Simulation summary

H$_{4}$SnP$_{2}$F$_{2}$ (C2/m), -2% biaxial strain in the (001) plane / HSE06+D3(BJ) / calculated band gap E$_{g}$ 2.30 eV